At the TASK level, an O vacancy near the interface between amorphous Al2O3 and bixbyite In2O3(001), Al2O3 on top (0.0 Å inside the bixbyite In2O3 layer, measured from interface 1) (remark: one site in one model; the same calculation in HSE06 missed its lab check) shows a transition level above valence band of bixbyite In2O3 (+2/0) of 1.67 eV.